DFT results

When Ba2CoIr3As4 [C222] is calculated with PET-OMat-S (machine-learned potential), the transverse speed of sound in a polycrystal is 1.952 km/s and the elastic Debye temperature is 233.4 K.
We ran PBEsol on TiCuZn [P4mm] and found that its bulk modulus is 128 GPa.
When ZnLaGe [#191] is calculated with mBEEF, the density of states within about 0.2 eV of the Fermi level is 0.707 states/eV per atom.
We ran PBEsol on Ti3Nb3C4N2 [P4mm] and found that its bulk modulus is 302 GPa.
We ran M06-SX on CrMgBa2O6 [#139] (at the lattice parameters of Sr2MgCrO6) and found that its calculated smallest direct gap is 2.033 eV.
When AgRb5SOTe [#99] is calculated with PBEsol, the volume is 39 Å³ per atom.
When MoTa3O6 [#146] is calculated with PBEsol (remark: without LO-TO splitting), the top optical phonon is 607 cm⁻¹.
We ran HSE06 on Al4NbTi [#216] (at the lattice parameters of LuNbAl4) and found that its calculated band gap is 0.0 eV.